Q: What does RPBE ΔSCF on r2SCAN+rVV10 geometries give for a surface Ru atom (bonded to H and 9 Ru, and to Si of the adsorbate; 0.1 Å above the adsorbate-free surface's top heavy atom) beside reacted SiH2 (split into SiH (on Ru) and H (on Ru)) on clean Ru(0001) surface (surface coverage 0.99 nm⁻²) (remark: its lab check passed, but had no case like this; other products may be lower)?
A: The core-level Ru 3d5/2 binding energy (from the Fermi level, calibrated to one measured line) is 279.66 eV and the core-level Ru 3d5/2 binding-energy shift (relative to the substrate's own line) is -0.33 eV.